Calculated properties

Q: What does DFT-r2SCAN give for a near-interface interstitial H atom in the SiO<sub>2</sub>-on-GaN(1-100) stack (4.6 Å into the amorphous SiO2 from interface 1, bonded to 1 O at charge +1, bonded to 1 Si at charge -1) (remark: one site in one model; a metastable level in HSE06; its depth differs with its charge; the same calculation in HSE06 missed its lab check)?
A: The trap energy E<sub>T</sub> − E<sub>V</sub> for the 0/-1 transition, with respect to the GaN valence band is 2.03 eV.

Q: What does HISS give for an N vacancy with added H near the interface of Si<sub>3</sub>N<sub>4</sub> on the polar faces of GaN (1.2 Å into the amorphous Si3N4 from interface 1, the Ga face, (0001), of GaN against Si3N4) (remark: one site in one model; a metastable level in HSE06; the passivant doesn't stay bonded at the defect; the same calculation in HSE06 missed its lab check)?
A: The trap energy E<sub>T</sub> − E<sub>V</sub> for the +2/+1 transition, with respect to the GaN valence band is 2.64 eV.

Task: estimate the TASK result for a Ga vacancy near the interface of HfO2 on GaN(0001) (1.6 Å into the GaN from interface 2, the N face, (000-1), of GaN against HfO2, at a site bonded to 4 N) (remark: one site in one model; a metastable level in HSE06; the defect moves or rebonds away from this site; includes a wider rearrangement of the stack; not converged with the cell's size; the same calculation in HSE06 missed its lab check).
Answer: trap energy E<sub>T</sub> − E<sub>V</sub> for the +4/+3 transition, with respect to the GaN valence band 0.01 eV

Task: estimate the TASK result for an O vacancy near the interface of Al2SiO5 on GaN(0001) (0.8 Å into the amorphous Al2SiO5 from interface 1, the Ga face, (0001), of GaN against Al2SiO5) (remark: one site in one model; a lower structure may be missing; the same calculation in HSE06 missed its lab check).
Answer: trap energy E<sub>T</sub> − E<sub>V</sub> for the +2/+1 transition, with respect to the GaN valence band 1.88 eV

Task: estimate the HISS result for V_Ga + H near the Al₂O₃/GaN(0001) interface (Ga-face GaN(0001)/Al₂O₃, interface no. 1, 0.8 Å on the GaN side) (remark: one site in one model; a metastable level in HSE06; a broken-symmetry spin state; the same calculation in HSE06 missed its lab check).
Answer: trap energy E<sub>T</sub> − E<sub>V</sub> for the 0/-1 transition, with respect to the GaN valence band 1.60 eV

Q: What does DFT-r2SCAN give for an Al vacancy near the interface of pseudomorphic Al0.25Ga0.75N on GaN(0001) (1.6 Å into the Al0.25Ga0.75N from interface 1, the Ga face, (0001), of GaN against Al0.25Ga0.75N, at a site bonded to 4 N) (remark: one site in one model; the defect moves or rebonds away from this site; the same calculation in HSE06 missed its lab check)?
A: The trap energy E<sub>T</sub> − E<sub>V</sub> for the +3/0 transition, with respect to the GaN valence band is 0.14 eV.

Task: estimate the DFT-HSE06 result for a missing nitrogen atom near the interface of Al<sub>0.5</sub>Ga<sub>0.5</sub>N coherently grown on GaN(0001) (1.6 Å into the GaN from interface 1, the Ga face, (0001), of GaN against Al0.5Ga0.5N, at a site bonded to 4 Ga) (remark: one site in one model; a metastable level; this method missed its lab check).
Answer: trap energy E<sub>T</sub> − E<sub>V</sub> for the +3/+2 transition, with respect to the GaN valence band 0.48 eV, thermodynamic transition level (+3/+2), energy below the conduction band edge of GaN 2.73 eV, trap energy E<sub>T</sub> − E<sub>V</sub> for the +3/+2 transition, with respect to the Al<sub>0.5</sub>Ga<sub>0.5</sub>N valence band 0.87 eV, thermodynamic transition level (+3/+2), energy below the conduction band edge of Al<sub>0.5</sub>Ga<sub>0.5</sub>N 3.28 eV, trap energy E<sub>T</sub> − E<sub>V</sub> for the +2/+1 transition, with respect to the GaN valence band 0.40 eV and thermodynamic transition level (+2/+1), energy below the conduction band edge of GaN 2.81 eV